Within r²SCAN, Cs2Al2As2S (#12) (on the lattice of Cs2Al2P2S) is found to have a mean distance to the closest neighbouring atom of 2.644 Å and a mean As-site bond distance (CN = 3) of 2.480 Å.
Ag2In (#12) (on the lattice of Mg2In) was studied in PBEsol, where its mean distance to the closest neighbouring atom equals 3.004 Å and its mean Ag-site bond distance (CN = 12) equals 3.157 Å.